Calculated properties

* Ra2CuPoO6 (Fm-3m), Se substituting for Po, 1 in 4: r2SCAN+SOC (remark: doubtful: it includes the strain energy of another functional's geometry) substitutional energy 0.1 eV
* cesium yttrium cadmium bromide (CsYCdBr6) (P312): r2SCAN+SOC (remark: doubtful: it includes the strain energy of another functional's geometry) formation energy from the elements -1.9 eV atom⁻¹